Calculated properties

Formula  Space group  Case  Theory  Remark  Magnetic moment per atom [Bohr magnetons per atom]  experimental value
intermetallic Fe₇Ni  Cmmm  -  DFT-r2SCAN  -  2.34  -
intermetallic Ir₂Co₈Ni  C2/m  -  DFT-HSE06  -  1.67  -
intermetallic FePtCu  Imm2  uud spin arrangement  DFT-r2SCAN  -  0.38  -
intermetallic Ni₄Cu₃  I4/mmm  (001)-plane biaxial strain: +1.5%, cell clamped out of plane  DFT-r2SCAN  -  0.36  -
intermetallic MnPd₂Al₄  R3̄m  ferromagnetically ordered  DFT-r2SCAN  -  0.45  -
hexagonal close-packed nickel  -  -1.5% [0001] uniaxial strain  DFT-r2SCAN  -  0.70  unstrained Ni (fcc, Fm-3m): saturation moment per atom = 0.604 μB
vanadium oxydibromide  Immm  ferromagnetically ordered  DFT (LDA)  -  0.25  -
intermetallic Fe₂MnPd  Fm3̄m  -  DFT-HSE06  doubtful: the cells may be in different spin or electronic states, so their differences needn't come from the stated change  2.79  -
Y2Rh2Co  Immm  at 15 GPa  DFT-r2SCAN  -  0.37  -
intermetallic Ti₂Ru  P3̄m1  -  PBEsol+SOC  -  0.29  -
iron lead telluride Fe₃PbTe₂  P6₃/mmc  -  DFT-HSE06  -  1.49  -
Ba₃Tb₂O₅Cl₂  I4/mmm  (110)-plane biaxial strain: +2.4%, cell clamped out of plane  DFT-HSE06  -  1.00  -
intermetallic Co₈TiMn₃Ga₄  Pm3̄m  -  DFT (LDA)  -  0.82  -
intermetallic Ru₂Ir₉Co  P4/mmm  external pressure of 3 GPa  DFT-r2SCAN  -  0.18  -
vanadium platinum telluride VPtTe₄  P2/m  fixed TaPtTe₄ cell  rev-vdW-DF2  -  0.26  -
Mn2Ge4SeTe5  C2/m  -  DFT-r2SCAN  not the ground state  0.83  -
C₁₆H₂₄Br₄CuN₂  C2  -  optB86b-vdW+U  -  0.02  -
intermetallic Rh₅Co  P3̄m1  biaxial ε∥ = +1%, (0001) plane  DFT-HSE06  -  0.58  -
molybdenum vanadium selenide Mo₃VSe₈  P6̄m2  -  HSE06+D3(BJ)  -  0.08  -
molybdenum manganese aluminum boride MoMn₂AlB₄  Pmmm  -  DFT (LDA)  -  0.22  -
Fe3Pd2Ni  C2/m  at 9 GPa  DFT-r2SCAN  -  1.69  -
molybdenum indium oxide Mo₃InO₉  P6mm  [0001] axis strained by +3.6%, remaining dimensions unchanged  vdW-DF-cx  -  0.05  -
iron tin silicide Fe₅Sn₂Si  Cmmm  [010] axis strained by +3%, remaining dimensions unchanged  DFT-HSE06  not the ground state; doubtful: the run may have ended in a false, metastable or unconverged electronic or spin state  1.18  -
manganese mercury sulfide Mn₃HgS₄  Pmm2  -  PBEsol+SOC  not the ground state  1.87  -
BaSrCaFeO₆  F4̄3m  -  DFT-PBEsol  -  0.40  -
intermetallic MnFe₂PdPt₂  P4mm  fixed MnFe₂PdNi₂ cell  r²SCAN-L  -  1.76  -
manganese mercury selenide MnHg₃Se₄  P4̄3m  ferromagnetically ordered  DFT (LDA)  -  0.61  -
plutonium monoselenide  Pm3̄m  -  PBEsol+SOC  -  2.77  -
intermetallic EuMg₅  Cmmm  -  HSE12s  not the ground state  1.21  -
intermetallic FePt₆Pd  Pmm2  -  OFR2  -  0.57  -
intermetallic Fe₂CoMn₃  P2/m  fixed Fe₂CoPt₃ cell  DFT-HSE06  -  3.33  -
calcium manganese sulfide Ca₂MnS₃  C2/m  external pressure of 6 GPa  DFT-PBEsol  -  0.00  -